Computed values

Formula	Symmetry	System	Method	ε_s
chalcopyrite LiInS2	-	-	DFT (r2SCAN)	8
ZnHfN2	R-3m	-	DFT-PBEsol	69
Rb2Ag2TiSe4	C222	-	DFT (r2SCAN)	9
orthorhombic AgSbO2	Pnma, No. 62	-	DFT (r2SCAN)	39
tetragonal Zr3GeO8	I-42m, No. 121	-2% biaxial strain in the (110) plane	DFT (r2SCAN)	23
tetragonal Sr3Sc2O6	I4/mmm, No. 139	-	DFT-PBEsol	29
rhombohedral AgLiSn2Br6	R3, No. 146	on the lattice of NaLiSn2Br6	r2SCAN+D3(BJ)-ATM	16
triclinic Al3GaS2Te4	P1, No. 1	-	DFT (r2SCAN)	9
cubic Mg3CdS4	P-43m, No. 215	-	DFT (r2SCAN)	7
NaBiTe2	R3m	-	DFT-PBEsol	35
cubic Cs2KAlCl6	Fm-3m, No. 225	-	DFT-PBEsol	9
CdTa2O6	C2/m	-	DFT (r2SCAN)	14
tetragonal CsRbS	P4_2/mmc, No. 131	-	DFT-PBEsol	7
trigonal RbMgAsBr6	P312, No. 149	-	DFT-PBEsol	10
CsAuF6	R-3	-1% biaxial strain in the (10-10) plane	DFT (r2SCAN)	4
orthorhombic CsNa2F3	Immm, No. 71	-	DFT-PBEsol	7